{"formula": "wurtzite AlN", "sg": "P63mc", "case": "V_N–Ge_Al pair, charge +1, spin 1/2, about Cs symmetry, nucleus: N with 4 Al at 1.86 to 1.90 Å, 4.77 Å from the atom with the most spin, mean of 2 alike", "xc": "r2SCAN on HSE06 geometries", "quadrupole coupling eQVzz/h of ¹⁴N [MHz]": 0.15, "net spin on the atom (in its Voronoi cell) [electrons]": 0.046}
{"formula": "cubic O3Y2", "sg": "Ia-3", "case": "N_O–Al_Y pair, charge +2, spin 1/2, on the Y site with 6 O at a mean 2.28 Å, about C1 symmetry, nucleus: N with 1 O at 1.39 Å, 1 Al at 1.92 Å and 1 Y at 2.39 Å, part of the defect and with the most spin", "xc": "r2SCAN on HSE06 geometries", "quadrupole coupling eQVzz/h of ¹⁴N [MHz]": -6.68, "net spin on the atom (in its Voronoi cell) [electrons]": 0.754}
{"formula": "BN", "sg": "F-43m", "case": "Ni on B's site, charge -1, spin 1, about Cs symmetry, nucleus: N with 3 B at 1.50 to 1.51 Å and 1 Ni at 1.82 Å, 1.82 Å from the atom with the most spin, mean of 2 alike", "xc": "r2SCAN on HSE06 geometries", "quadrupole coupling eQVzz/h of ¹⁴N [MHz]": -1.44, "net spin on the atom (in its Voronoi cell) [electrons]": 0.122}
{"formula": "A-La2O3", "case": "Si_La–N_O pair, charge +3, spin 1/2, on the O site with 4 La at a mean 2.39 Å, about C1 symmetry, nucleus: N with 1 O at 1.36 Å, 1 Si at 1.82 Å and 2 La at 2.71 to 3.01 Å, part of the defect and with the most spin", "xc": "r2SCAN on HSE06 geometries", "quadrupole coupling eQVzz/h of ¹⁴N [MHz]": -5.14, "net spin on the atom (in its Voronoi cell) [electrons]": 0.633}
{"formula": "β-N4Si3", "case": "Rh_Si center, charge -2, spin 3/2, about Cs symmetry, nucleus: N with 3 Si at 1.71 to 1.74 Å, 4.53 Å from the atom with the most spin", "xc": "r2SCAN on HSE06 geometries", "quadrupole coupling eQVzz/h of ¹⁴N [MHz]": -2.27, "net spin on the atom (in its Voronoi cell) [electrons]": 0.015}
{"formula": "wurtzite GaN", "case": "F_i–Al_Ga pair, charge 0, spin 1/2, about Cs symmetry, nucleus: N with 3 Ga at 1.88 to 1.94 Å and 1 F at 2.10 Å, with the most spin", "xc": "r2SCAN on HSE06 geometries", "remark": "this charge is never the stable one", "quadrupole coupling eQVzz/h of ¹⁴N [MHz]": 3.68, "net spin on the atom (in its Voronoi cell) [electrons]": 0.780}
{"formula": "wurtzite ZnO", "sg": "P63mc", "case": "Ga on Zn's site next to N on O's site, charge +1, spin 1/2, about Cs symmetry, nucleus: N with 1 Ga at 1.89 Å and 3 Zn at 1.99 to 2.15 Å, part of the defect and with the most spin", "xc": "r2SCAN on HSE06 geometries", "quadrupole coupling eQVzz/h of ¹⁴N [MHz]": 4.40, "net spin on the atom (in its Voronoi cell) [electrons]": 0.606}
{"formula": "N2OSi2", "sg": "Cmc21", "case": "Mn_Si center, charge +1, spin 1, about C1 symmetry, nucleus: N with 1 Mn at 1.76 Å and 2 Si at 1.76 Å, 1.76 Å from the atom with the most spin, the lower in isotropic coupling's size of 2 such", "xc": "DD-PBE0 on HSE06 geometries", "remark": "the sign means little, as η is near 1", "quadrupole coupling eQVzz/h of ¹⁴N [MHz]": 1.93}